First-principles data

compound, space group, system, theory, remark, formation enthalpy [eV]
LiSnS2, R-3m, "neutral Li interstitial, 28-atom cell, from the pure elements", DFT-LDA, doubtful: it includes the strain energy of another functional's geometry, -1.34
LiBaP, P63/mmc, "neutral Li vacancy, 24-atom cell, from the pure elements", r2SCAN meta-GGA, -, 1.80
YRh4Si2, P42/mnm, "neutral Y vacancy, 28-atom cell, from the pure elements", PET-OMAD-S (machine-learned potential), -, 4.34
Ta2Nb2MoSe10, R3m, "neutral Se vacancy (site 8 of 10), 45-atom cell, from the pure elements", rVV10, -, 2.27
In3PAs2, P21, "neutral As vacancy (site 1 of 2), 24-atom cell, from the pure elements", OFR2, doubtful: it includes the strain energy of another functional's geometry, 2.65
VS2N3Br2, P-1, "neutral S vacancy (site 1 of 2), 32-atom cell, from the pure elements", HSE06+D3(BJ), doubtful: it includes the strain energy of another functional's geometry, -0.70
Sn4GeSi9, Cm, "neutral Sn vacancy (site 2 of 4), 42-atom cell, from the pure elements", DFT (PBEsol), -, -0.30
Hf3Zr3ZnBi2, P31m, "neutral Hf-on-Bi antisite, 27-atom cell, from the pure elements", r2SCAN+SOC, doubtful: it includes the strain energy of another functional's geometry, 2.58
InAl3P2As2, Pm, "neutral P self-interstitial, 32-atom cell, from the pure elements", WC, doubtful: it includes the strain energy of another functional's geometry, 2.50
Ti6Ga2C, P-62m, "neutral C-on-Ga antisite, 27-atom cell, from the pure elements", PET-OMat-S (machine-learned potential), -, 1.15
Cd2HgZnS4, I-4, "neutral S self-interstitial, 32-atom cell, from the pure elements", DFT-LDA, doubtful: it includes the strain energy of another functional's geometry, 1.04
Ta3Ru4Cu, Pmmm, "neutral B at an interstitial site, 32-atom cell, from the pure elements", r2SCAN meta-GGA, -, 0.71
trimanganese tetroxide, I41/a, "neutral O vacancy, 28-atom cell, O-rich", AM05, doubtful: it includes the strain energy of another functional's geometry, 4.27
CaLa4Te5, I4/mmm, "neutral La-on-Te antisite (next to 4 Ca and 2 La), 50-atom cell, from the pure elements", DFT-LDA, doubtful: it includes the strain energy of another functional's geometry, 5.78
CuIn, P63/mmc, "neutral B at an interstitial site, 24-atom cell, Cu-rich", DFT (PBEsol), doubtful, 1.73
YCu6O8, Fm-3m, "neutral Y vacancy, 60-atom cell, from the pure elements", HSE06 hybrid DFT, doubtful: it includes the strain energy of another functional's geometry, 12.66